Within r2SCAN+rVV10, K3LiPa2S6 (#12) is found to have a net magnetic moment μ of 0.00 μ_B/atom. Zr3Al2N (P4132) was studied in r²SCAN, where its net magnetic moment μ equals 0.09 μ_B/atom. AmB2ClO4 (#2) was studied in r²SCAN, where its net magnetic moment μ equals 0.75 μ_B/atom. Within r²SCAN, AlCMn2 (#160) is found to have a net magnetic moment μ of 0.00 μ_B/atom.